{"compound": "GaAs₁₋ₓSbₓ (x = 0.625)/GaAs₁₋ₓSbₓ (x = 0.5) heterostructure, pseudomorphic on InP(110)", "method": "HSE06 + spin-orbit coupling", "barrier height for electrons going from the first layer to the second layer [eV]": -0.066, "barrier height for holes going from the first layer to the second layer [eV]": 0.148, "calculated band gap of the first layer [eV]": 0.645, "calculated band gap of the second layer [eV]": 0.726}
{"compound": "VB/β-Ga₂O₃ (100)", "method": "r2SCAN with HSE06 band edges", "remark": "this method failed its lab check", "n-type Schottky barrier [eV]": 0.12, "p-type Schottky barrier [eV]": 4.06}
{"compound": "Na/CdTe (001)", "method": "r2SCAN with HSE06 band edges", "remark": "this method failed a lab check: a barrier's change between two contacts on one III–V crystal; this method failed a lab check: a barrier's change between two nitrides or other such compounds on Si or Ge", "n-type Schottky barrier [eV]": -0.47, "p-type Schottky barrier [eV]": 1.71}
{"compound": "film of hexagonal K₃As (10-10) on tetragonal InGaAs₂ (100) [zincblende (110)]", "method": "r2SCAN+rVV10", "W_sep [J/m²]": 0.69, "minimum distance across the interface d_min [angstrom]": 2.40, "interfacial dipole shift [eV]": -2.50}